Calculated properties

r2SCAN+rVV10 predicts that wurtzite GaN with B on 6.25% of the cation sites (stress-free, one quasi-random Ga45B3N48 cell) (remark: not checked against measurements) has an ε11^S (static, ⊥ c) of 9.71 and a c-axis static dielectric constant, strain-clamped of 10.73.
r2SCAN+rVV10 + transition-state theory with a kT/h prefactor predicts that oxygen vacancy near the Al₂O₃/Si(001) interface (0.2 Å into the amorphous Al2O3 from interface 1, the upper (001) face of Si against Al2O3, total charge 0, reaction: among the atoms of the O vacancy + H2, a step that breaks Si-Si, Al-O, O-Al, O-Al and H-H and forms Si-H, Si-H, Si-H and Al-H) (remark: one path at one site in one model; a more direct path may be much lower; not checked against measurements) has a log10 of the ZPE-corrected forward rate constant in s⁻¹ at 125 °C of -8.6, a log10 of the ZPE-corrected forward rate constant in s⁻¹ at 400 °C of 0.4, a log10 of the reverse-reaction rate per second with zero-point vibrational energy correction, 125 °C of -1.0 and a log10 of the reverse-reaction rate per second with zero-point vibrational energy correction, 400 °C of 4.9.
GGA-PBEsol predicts that polar orthorhombic (Pca21) Hf0.5Zr0.5O2 with Sr on 6.25% of the cation sites and compensating vacancies on 3.12% of the O sites ((111) film at -2% biaxial strain, one quasi-random Hf15Zr15Sr2O62 cell, single domain, axis 1 the long one and 3 along the polarization as counted from fluorite) (remark: not checked against measurements) has a piezoelectric modulus e33 of -1.46 C m⁻², a piezoelectric modulus e31 of -0.31 C m⁻², a piezoelectric modulus e32 of -1.77 C m⁻², a piezoelectric modulus e15 of 0.07 C m⁻² and a piezoelectric modulus e24 of 0.69 C m⁻².
ωB97X-D3(BJ) gives gaseous MoCl(OH)⁺ (quartet, cation of: chloro(hydroxo)molybdenum) a harmonic normal-mode frequency no. 1 of 6 counted from the lowest of 114 1/cm, a harmonic normal-mode frequency no. 2 of 6 counted from the lowest of 482 1/cm, a harmonic normal-mode frequency no. 3 of 6 counted from the lowest of 484 1/cm, a harmonic normal-mode frequency no. 4 of 6 counted from the lowest of 641 1/cm, a harmonic normal-mode frequency no. 5 of 6 counted from the lowest of 848 1/cm and a harmonic normal-mode frequency no. 6 of 6 counted from the lowest of 3766 1/cm.
CCSD(T)//ωB97X-D3(BJ) predicts that CF₂ICF₂I(g) + e⁻ → CF₂I⁻(g) + CF₂I(g) (parent molecule: tetrafluoro-1,2-diiodoethane) (remark: not checked against measurements) has a thermochemical threshold at 0 K of 1.19 eV.
r2SCAN + Boltzmann transport with a constant mean free path gives Ta₅B₆ (space group Cmmm) (r2SCAN-relaxed structure, a < c < b) (remark: this method missed its lab check) an apparent carrier density 1/(e·abs(⟨RH⟩)) at 295 K of 2.20 ×10²² cm⁻³ and a μ_Hall/ℓ (T = 295 K, MFP ℓ in nm) of 2.20 cm²/(V s).
transition-state theory on r2SCAN+rVV10 gives the reaction Ru(EtCp)2 → Ru(EtCp)* + EtCp* (Ru(EtCp)2 = bis(ethylcyclopentadienyl)ruthenium) on clean (111) surface of copper (0.88 nm² slab cell, gas phase at 10 Pa) (remark: this method missed its lab check on sticking probabilities; crowded by its periodic images; from a constrained structure, not a true saddle; the product can fall back, so it assumes a further step that takes 1 s; with estimated vibrations) a log₁₀ of the net reaction rate per surface site (s⁻¹) at 150 °C, side reactions ignored of -3.7, a log₁₀ of the net reaction rate per surface site (s⁻¹) at 250 °C, side reactions ignored of -5.2, a log₁₀ of the net reaction rate per surface site (s⁻¹) at 350 °C, side reactions ignored of -6.4 and a log₁₀ of the net reaction rate per surface site (s⁻¹) at 450 °C, side reactions ignored of -7.2.
r2SCAN+rVV10 predicts that the F-capped α-cristobalite SiO₂ (101) facet (4.9 F per nm² before adsorption) loaded with 2.5 adsorbed HF per nm² (surface unit cell of 1.63 nm²) (remark: a rebuilt layer, which a real surface needn't reach; from a provisional projection) has a back-bond strength as mean ICOHP before modification, O–Si bonds that stay intact at surface O bonding to 1 added H of -9.18 eV and a mean ICOHP of the intact O–Si back bonds after modification, for surface O bonded to 1 added H of -9.41 eV.
PBE0-D3(BJ)//ωB97X-D3(BJ) predicts that the gas-phase ion-pair formation e⁻ + SiI(OMe)2 → SiI(OMe)⁻ + OCH3⁺ (rearranged) + e⁻ (remark: not checked against measurements) has a thermochemical threshold at 0 K of 9.33 eV.
rev-vdW-DF2 gives (CH₃)₃CN adsorbed on the N termination of epsilon-TaN(101̄1) (remark: this method missed its lab check) an E_f [CH₄(g)/NH₃(g)/H₂(g) reference] of 0.56 eV.
RPBE gives an ordered alloy with Fe substituting for 1 of 8 Al atoms in AlN (space group P6₃mc) (B4 parent lattice, cell formula Al₇FeN₈, cell symmetry P3m1, total charge 0, shear plane (101̄0), shear direction [1̄21̄0], all other stresses zero) (remark: not checked against measurements; earlier instabilities weren't tested) an ideal shear strength (first maximum of the true stress) of 16.6 GPa, an engineering shear strain at peak shear stress of 24.5 % and a relative change in theoretical shear strength compared with the undoped material of -7.6 %.
ωB97M-V//ωB97X-D3(BJ) predicts that FeBr(CO)₂⁺ formation via neutral loss of CO from FeBr(CO)₃⁺ in the gas phase (remark: not checked against measurements; far from the other functionals) has a dissociation energy D_0 of 0.80 eV.